Calculated properties

Ti4AuC2As (P-6m2), (11-20)-oriented surface, 4.6 Å thick by HSE => calculated band-gap energy 0.00 eV
ordered Mg0.2Cd0.8S0.6Te0.4 (I-4m2) by LDA => me* 0.10 m_0
Au4Ag3In2, (001) film, about 8 Å thick (on the ordered crystal's own axes) by LDA (remark: doubtful) => mean density of states in a window of roughly ±0.2 eV centred on EF 0.367 states/eV per atom
Ag2CO3 (P-6), boron-on-carbon substitution (B_C) (site 1 of 3), 1/6 substitution by r²SCAN => length of lattice vector a 9.069 Å, c lattice constant 3.255 Å, doped-site bond distance d_avg, averaged over the 3 nearest neighbours 1.373 Å, volume change per atom -0.456 %
Sr2AsCl (R-3m) by HSE => calculated direct gap Eg,dir 2.051 eV
Au5Cu4Ge (P4/mmm), (101)-oriented surface, 6.1 Å thick by GGA-PBEsol => avg. NN distance rNN 2.533 Å, film thickness measured between the outermost atomic centers 5.491 Å, shortest interatomic contact 2.392 Å
Ni3Si (I4/mmm), (100)-oriented surface, 7.0 Å thick by HSE03 => calculated band-gap energy 0.00 eV [measured: bulk Ni3Si (Pm-3m): band gap = 0 eV (metallic, no gap)]
BeZn3Te4 (I-42m), (100)-oriented surface, 8.9 Å thick by GGA-PBEsol => surface energy 0.91 J m-2
Ni3N (P6322), (11-20) surface, 11.4 Å film by PET-OMat-S (machine-learned potential) => surface energy 1.82 J m-2
Y3C (Immm) by r²SCAN => cell volume per atom 25.9 A^3/atom
BaSrPdAg (F-43m), neutral vacancy on the barium sublattice (V_Ba), pure-element reservoirs, 32-atom supercell by PET-OMAD-S (machine-learned potential) => formation energy 1.93 eV
ordered Si0.5Ge0.5 (Amm2), at a (10-10) biaxial strain of +1.5% by HSE => calculated largest energy gap near the Fermi level 0.920 eV, calculated energy separation between the highest filled and lowest empty states 0.920 eV [measured: Si0.5Ge0.5 (alloy, amorphous): optical gap = 1.45 eV (film, hydrogenated a-Si,Ge:H, about 50 at.% Ge, glow discharge, Tauc plot)]